First-principles data

Crystal; Symmetry; Method; Remark; Highest-frequency Γ mode without LO–TO splitting [cm⁻¹]
CoPt2Ni; R-3m; EAM (force field); without LO-TO splitting; 253